DFT results

compound & space group & functional & result & observed \\
\hline
rhombohedral Bi3 Ge1 La8 Te4 & R-3m & r2SCAN+rVV10 & real part of the dielectric function at 633 nm 8.5; optical dielectric constant (imaginary part, 633 nm) 7.0 & - \\
rhombohedral Cr1 S4 Se2 W2 & R3m & r2SCAN+rVV10 & splitting between the top valence band and the next same-spin band 0.30 eV & - \\
cubic Fe3NiSi (iron nickel silicide) & P213 & r²SCAN & PDOS(EF) of iron 3d orbitals per eV per atom of Fe 0.78; PDOS(EF) of nickel 3d orbitals per eV per atom of Ni 0.63; PDOS(EF) of silicon 3p orbitals per eV per atom of Si 0.26 & - \\
cubic Te (tellurium) & Pm-3m & HSE06 & calculated Eg 0.00 eV & Te (hexagonal, P3121): band gap 0.33 eV \\
Ba2Zn3Al4Si & P-4m2 & r²SCAN & PDOS(EF) of barium 5d orbitals per eV per atom of Ba 0.44; PDOS(EF) of zinc 3d orbitals per eV per atom of Zn 0.010; PDOS(EF) of aluminum 3p orbitals per eV per atom of Al 0.37; PDOS(EF) of silicon 3p orbitals per eV per atom of Si 0.15 & - \\
monoclinic Rb2ZnPd3F12 (rubidium zinc palladium fluoride) & C2/m & r²SCAN & magnitude of the Zn quadrupole coupling constant 9.91 MHz; highest Zn NQR frequency 2.95 MHz & - \\
monoclinic intermetallic Sc3Zr2 & C2/c & r²SCAN & volume-specific absorption cross-section σ_abs/V of a small sphere in H₂O (400–700 nm) 14 μm²/μm³; volume-specific absorption cross-section σ_abs/V of a small sphere in H₂O (700–1350 nm) 5.4 μm²/μm³ & - \\
orthorhombic Ba1 Cl4 H2 & Fddd & r2SCAN+rVV10 & effective electron mass in the b direction 0.57 m₀; electron effective mass along a 0.76 m₀; electron m* (∥ c) 1.8 m₀ & - \\
hexagonal intermetallic YPd3Ga2 & P63/mmc & r²SCAN & enthalpy of formation -0.85 eV per atom & - \\
orthorhombic intermetallic Ca4PdZn3 & Pmm2 & r²SCAN & intraband plasma frequency 3.94 eV; root mean square (RMS) electron velocity on the Fermi surface 4.76 ×10⁵ m/s; resistivity–mean free path product (ρλ) 16.8 ×10⁻¹⁶ Ω m²; ωp,min 3.07 eV; max. plasma freq. 4.66 eV; product of resistivity and electron mean free path along the most favourable axis 12.4 ×10⁻¹⁶ Ω m² & - \\
tetragonal intermetallic CaCoGa5 & P4/mmm & r²SCAN & mean imaginary dielectric constant ε₂ due to interband transitions at wavelengths of 800 to 2500 nm 35 & - \\
orthorhombic intermetallic Sc11In9Ga4 & Cmmm & r²SCAN & mean Bader effective charge QB of Sc 1.32 e; mean Bader effective charge QB of In -1.01 e; mean Bader effective charge QB of Ga -1.35 e & - \\
RuIn2 & P4/mmm & r²SCAN & unscreened plasma energy of the conduction electrons 5.83 eV; minimum unscreened plasma energy over polarizations 5.03 eV; energy of the lowest-lying plasmon 12.47 eV; solar absorptance of an opaque sample 48 %; visible light transmittance of a 10 nm film 55 %; spectral width of the hyperbolic regime 0.00 eV & - \\
monoclinic PbTiO3 (lead(II) titanate) & C2/c & r²SCAN & band gap pressure coefficient -23.4 meV/GPa; calculated dE_g/d ln V 0.83 eV; calculated volume deformation potential of the minimum direct band gap 1.95 eV; bulk modulus under hydrostatic loading 35.5 GPa & PbTiO3 (P4mm): bulk modulus 81.56 GPa \\
orthorhombic Cs2Zn3SnAs4 (cesium zinc tin arsenide) & C222 & r2SCAN+rVV10 & elastic modulus c44 14.3 GPa; elastic modulus c55 32.1 GPa; elastic modulus c66 14.5 GPa & - \\
Sr3OS2 & P-3m1 & r²SCAN & minimum strontium–oxygen bond distance d_min 2.72 Å; minimum strontium–sulfur bond distance d_min 2.96 Å & - \\